Task: estimate the DFT-r2SCAN result for P on Si's site next to interstitial H in α-quartz SiO2 in P3221 (net spin 1 μB at charge -1 and 0 μB at charge -2, in a metastable form at charge -2) (remark: one charge is never the lowest (negative U); the pair isn't bound at some charges; one vibration describes it poorly; such values missed their lab check).
Answer: HR factor, q = -1, starting at the q = -2 geometry 60, effective phonon frequency ħΩ for charge state -1 in the -1/-2 configuration coordinate diagram 36 meV, effective phonon frequency ħΩ for charge state -2 in the -1/-2 configuration coordinate diagram 22 meV and free-to-bound emission linewidth at 0 K (hole capture in charge state -2) 0.60 eV

Task: estimate the r2SCAN on HSE06 geometries result for an Y$_\text{Hf}$-Sn$_\text{Hf}$ pair in monoclinic HfO$_2$ (charge 0, spin 1/2, about C1 symmetry, nucleus: Hf with 7 O at 2.03 to 2.20 Å, 2.2 Å from the atom with the most spin) (remark: the isotropic part lacks core polarization).
Answer: A$_{iso}$(¹⁷⁷Hf) -10.4 MHz and ¹⁷⁷Hf anisotropic hyperfine parameter b (A∥ = a + 2b) -0.50 MHz